Simulation summary

C40 Si<sub>2</sub>Ta
functional: r²SCAN
magnetic moment: 0.0 μ_B/atom